First-principles data

With scalar-relativistic r²SCAN, we obtain for an isolated Sn⁰–I⁰ atom pair (classical trajectories on the repulsive branch of the lowest potential curve found, at the stated c.m. energy) (remark: not checked against measurements) a transport cross section at 100 eV of 5.82 Å², a transport cross section at 300 eV of 3.73 Å², a transport cross section at 1000 eV of 2.12 Å² and a transport cross section at 3000 eV of 1.13 Å².

Calculations on an isolated pair of neutral Sc and Au atoms (lowest electronic state found, classical scattering by the repulsive part of the potential, by centre-of-mass energy) with scalar-relativistic CCSD(T) (remark: not checked against measurements) yield a transport cross section at 100 eV of 4.38 Å².

Calculations on an isolated Mo⁰–Cd⁰ atom pair (classical trajectories on the repulsive branch of the lowest potential curve found, at the stated c.m. energy) with scalar-relativistic LDA (remark: not checked against measurements) yield a transport cross section at 100 eV of 5.04 Å², a transport cross section at 300 eV of 3.18 Å², a transport cross section at 1000 eV of 1.82 Å² and a transport cross section at 3000 eV of 0.992 Å².

With scalar-relativistic LDA, we obtain for an isolated Cl⁰–Y⁰ atom pair (classical trajectories on the repulsive branch of the lowest potential curve found, at the stated c.m. energy) (remark: not checked against measurements) a transport cross section at 100 eV of 4.10 Å², a transport cross section at 300 eV of 2.44 Å², a transport cross section at 1000 eV of 1.18 Å² and a transport cross section at 3000 eV of 0.566 Å².